Simulation summary

Compound; Space group; Case; Theory; Result
LiYbCu2P2; P-3m1, No. 164; (0001) surface plane, outermost layer half a plane of Li, subsurface Cu; r2SCAN; outer atoms move out from slab middle (Li) -0.10 Å
MgCuSn; F-43m; (100) surface, ending in half a plane of Cu over MgSn; r2SCAN; outer atoms move out from slab middle (Cu) -0.30 Å